Simulation summary

LiSr3As2H in Pnma by DFT (r2SCAN) -> effective LO phonon energy ħω_LO 30 meV
ordered ZnTe0.2Se0.8 in R3m by DFT (r2SCAN) -> effective LO phonon energy ħω_LO 29 meV
Sr3BiN in Pm-3m by r²SCAN+rVV10 and r²SCAN -> effective LO phonon energy ħω_LO 31 meV
ε-Bi2O3 by DFT (r2SCAN) -> effective LO phonon energy ħω_LO 40 meV
zuktamrurite (FeP2) by DFT (r2SCAN) -> effective LO phonon energy ħω_LO 57 meV
Au3NbTe2Se2 in Cmm2 by r²SCAN+rVV10 and r²SCAN -> effective LO phonon energy ħω_LO 14 meV
CaAgVO4 in Pnma by DFT (r2SCAN) -> effective LO phonon energy ħω_LO 45 meV
3R-MoSeS in R3m by r²SCAN+rVV10 and r²SCAN -> effective LO phonon energy ħω_LO 35 meV
CaBi2PtO6 in R3 by DFT (r2SCAN) -> effective LO phonon energy ħω_LO 38 meV
LuCuO2 in R-3m by DFT (r2SCAN) -> effective LO phonon energy ħω_LO 52 meV
CuScS2 in P3m1 by DFT (r2SCAN) -> effective LO phonon energy ħω_LO 39 meV
ordered GaSb0.75As0.25 in I-42m by r²SCAN+rVV10 and r²SCAN -> effective LO phonon energy ħω_LO 30 meV
CuBe2GaSe4 in I-42m by DFT (r2SCAN) -> effective LO phonon energy ħω_LO 45 meV
KIO3 in R3c by DFT (r2SCAN) -> effective LO phonon energy ħω_LO 28 meV
RhSF in P3m1 by r²SCAN+rVV10 and r²SCAN -> effective LO phonon energy ħω_LO 40 meV
ZnIn2GeO6 in R3 by DFT (r2SCAN) -> effective LO phonon energy ħω_LO 66 meV
HfSe2 in R-3m by r²SCAN+rVV10 and r²SCAN -> effective LO phonon energy ħω_LO 23 meV
ordered Mg0.125Cd0.875Te in F-43m by r²SCAN+rVV10 and r²SCAN -> effective LO phonon energy ħω_LO 21 meV
Ca2ZnAsP in Cmc21 by DFT (r2SCAN) -> effective LO phonon energy ħω_LO 33 meV
chalcopyrite BeGeAs2 by DFT (r2SCAN) -> effective LO phonon energy ħω_LO 36 meV
perovskite CaZrS3 by DFT (r2SCAN) -> effective LO phonon energy ħω_LO 39 meV
Zn2In2S5 in P63mc by r²SCAN+rVV10 and r²SCAN -> effective LO phonon energy ħω_LO 33 meV
Zn3In2Te6 in R3 by r²SCAN+rVV10 and r²SCAN -> effective LO phonon energy ħω_LO 20 meV
AgWSbO6 in P-31c by DFT (r2SCAN) -> effective LO phonon energy ħω_LO 42 meV